First-principles data

crystal & case & theory & remark & calculated VBM–CBM gap (counting any defect levels) [eV] \\
\hline
Sc/P co-substituted Hf0.5Zr0.5O2 (monoclinic, P21/c) with cation fractions of 6.25% and 6.25%, respectively & zero stress, one Hf14Zr14Sc2P2O64 special quasirandom structure (SQS) & DFT-LDA & not checked against measurements & 3.70 \\